Computed values

Crystal; Symmetry; System; Method; Remark; Result
VO₂(OH)⁺ → OH⁺ + VO₂ (gas phase); -; -; ωB97M-V//ωB97X-D3(BJ); "not checked against measurements; unsure, as CCSD(T) disagrees; the double hybrid and the other functionals disagree"; ΔE of dissociation at 0 K 6.77 eV
Ru; P63/mmc; in tension along [0001], other stresses relaxed; RPBE; past the first instability in r2SCAN; true stress at 22.5% elongation 45.4 GPa
amorphous InGaZnO₄; -; "O atom (bonded to 1 In, 2 Ga and 1 Zn; 3.15 Å from the defect) at an O vacancy holding one H (charge +1; as H on metal; the missing O was bonded to 2 In and 1 Ga; nearest metals Ga at 1.9 Å, In at 2.1 Å, In at 2.7 Å, In at 3.5 Å and In at 3.6 Å)"; r2SCAN meta-GGA; "such values missed their lab check; a learned potential made the glass"; "¹⁷O C_Q 4.12 MHz; electric-field-gradient (EFG) asymmetry η 0.86"
hydroxylated wurtzite ZnO(0001) with 5.6 bridging OH/nm²; -; reaction O-H* + InMe3 → O-InMe2* + CH4 (first ligand exchange), A = 1.08 nm² per surface cell; r²SCAN+rVV10; the polar slab has an unscreened field; "zero-point energy correction to the activation energy from the adsorbed state -0.13 eV; zero-point vibrational energy (ZPVE) correction to the TS energy, relative to the separated reactants -0.08 eV; ZPE correction to the adsorption energy of the unreacted adsorbed state 0.06 eV; ZPE(separated products) − ZPE(separated reactants) 0.00 eV"
reaction NH2* → NH* + H* on Si-terminated ZrSi2(021) (axes c < a < b); -; -; harmonic transition-state theory on optB88-vdW//rev-vdW-DF2; the same calculation in rev-vdW-DF2 missed its lab check on barriers; "base-10 logarithm of the forward reaction rate constant in s⁻¹ at 200 °C 1.0; base-10 logarithm of the forward reaction rate constant in s⁻¹ at 300 °C 3.1; base-10 logarithm of the forward reaction rate constant in s⁻¹ at 400 °C 4.5; log10(k_rev/s⁻¹) at 300 °C, per site at unit coverages 0.9"
amorphous ternary oxide containing gallium and zinc in a mole ratio of 1 to 1; -; "O atom (bonded to 1 Ga and 2 Zn; 3.10 Å from the defect) at an O vacancy holding one H (charge +1; as H on metal; the missing O was bonded to 2 Ga and 2 Zn; nearest metals Zn at 1.6 Å, Zn at 1.9 Å, Ga at 3.1 Å, Zn at 3.1 Å and Ga at 3.2 Å)"; HSE06 on r²SCAN geometries; "such values missed their lab check; a learned potential made the glass; includes a lasting rearrangement of the glass"; ¹⁷O C_Q 4.07 MHz
monoclinic hafnia; -; Si substituting for Hf adjacent to Sn substituting for Hf, charge -2, C1 symmetry, local vibrational mode: the 2nd highest of 3; r2SCAN meta-GGA; "its lab check passed, but had no case like this; the structure may be metastable in r2SCAN"; Δω_harm (²⁸Si→³⁰Si at defect Si) -7.7 cm^-1
Rh₂Si; Pnma, no. 62; (1 1 0) facet, outer planes as cut: Rh/Rh/Rh/Rh at depths of 0.0/0.4/0.6/1.0 Å, axes: 5.5 × 3.9 × 7.4 Å; RPBE//rev-vdW-DF2; not checked against measurements; electron work function 4.34 eV
gas-phase dissociative electron attachment e⁻ + ZrCpCl3 → ZrCl3⁻ + Cp; -; -; B2GP-PLYP-D3(BJ)//ωB97X-D3(BJ); "not checked against measurements; a ground state's spin is unsure; spin-contaminated"; thermodynamic threshold energy at 0 K 3.14 eV
NH₂/H-terminated AlN(10-10), with one NH₂ per surface Al and one H per surface N; -; reaction N-H* + AlCl3 → N-AlCl2* + HCl (first ligand exchange), A = 0.93 nm² per surface cell; r²SCAN+rVV10; not checked against measurements; "adsorption energy prior to reaction, negative for binding -2.47 eV; E(separated products) − E(separated reactants) -1.01 eV; energy of reaction from isolated reactants to isolated products, at the best site identified -1.55 eV; reaction energy from separated reactants to adsorbed products, before desorption -2.24 eV; energy required to desorb the gaseous product 1.23 eV"
hydrolytic cleavage of the silicon–carbon bond in Si(OH)₃-CH(SiH₃)₂ (a molecular model for SiC or SiCO) by H₃O⁺ in aqueous acid; -; explicit solvation by 3 further H2O, 1 mol dm⁻³ etchant, direct mechanism involving no adduct, as an alternative to the lowest route found; PBE0-D3(BJ)/SMD//B3LYP-D4; "this method missed its lab check; probably too high, as the hydronium must stay beside the bond"; maximum Gibbs energy rise from the reactants or any minimum to a later transition state at 25 °C 170.3 kJ/mol
WSi2; I4/mmm; randomly placed Si atoms on W sites, 3.2 per 100 lattice sites, or 10% of the W sites; DFT (PBEsol); -; "closest W···W contact 3.08 Å; minimum W–Si nearest-neighbor distance 2.53 Å; closest Si···Si contact 2.35 Å"
gaseous MoCl5(OH); -; -; PBE0-D3(BJ); -; "closest Mo-Cl separation between the central atom and its ligands 2.270 Å; longest Mo-Cl bond length, centre to ligand 2.356 Å; coordination bond length Mo-O, central atom to ligand 1.834 Å; IAO atomic charge at the Mo center 1.41 e; net atomic charge of the central molybdenum atom by Bader partitioning 2.45 e"
N on O's site in amorphous In-Zn oxide (In:Zn = 1:1); -; at an O site originally bonded to Zn at 1.96 Å, In at 2.09 Å, In at 2.14 Å, Zn at 2.22 Å; r2SCAN meta-GGA; "a learned potential made the glass; not checked against measurements, and a related check on crystals missed; a single hole may be bound too weakly; one site in one model; in a larger cell the conduction band may take its electrons"; "charge-state transition level (0/-) under the CBM -0.11 eV; acceptor ionization energy (0/-) 1.10 eV"
wurtzite Al0.75Sc0.25N with Hf on 6.25% of the cation sites and compensating vacancies on 2.08% of the cation sites; -; (0001) film at -2% biaxial strain, one quasi-random Al32Sc12Hf3N48 cell; r2SCAN meta-GGA; the same calculation in r2SCAN+rVV10 missed its lab check; square of the thickness-mode electromechanical coupling factor kt 13.3 %
initially clean Mo(110) after adsorption of 10.7 Cl atoms per nm²; -; removal of one surface atom as MoCl4(g), surface area of 0.84 nm² per cell; rev-vdW-DF2//r²SCAN+rVV10; "not checked against measurements; an upper bound"; removal energy at the easiest site found, with any ligands taken from the surface 4.85 eV